Calculated properties

Compound	Space group	Functional	DMFT resistivity at 600 K [μΩ-cm]	DMFT Seebeck coefficient at 600 K [μV/K]
Sr3CaMn2FeO10	I4mm	PBEsol+DMFT at 600 K, paramagnetic, with an assumed rate for phonons	705	-16.9